Formula, Symmetry, Case, Functional, Remark, Highest-frequency Γ mode without LO–TO splitting [cm⁻¹]
ordered Mo0.5W0.5S2, -, "sheet, in-plane εxx = εyy = +3%", Stillinger-Weber (force field), without LO-TO splitting, 497
ordered In0.5Ga0.5Se, R3m, +1.5% [1-100] uniaxial strain, PET-OMAD-S+D3(BJ) (machine-learned potential), without LO-TO splitting, 266
ordered Sn0.125Si0.875, Amm2, -, GGA-PBEsol, "doubtful: differences from other cells or methods may come from unequal k-meshes, smearings or other settings; without LO-TO splitting", 484
Mg2Y, P6/mmm, -, GGA-PBEsol, without LO-TO splitting, 256